## CrKSe$_{2}$ (R$\bar{3}$m)
WC results
average volume per atom: 22.7 A^3/atom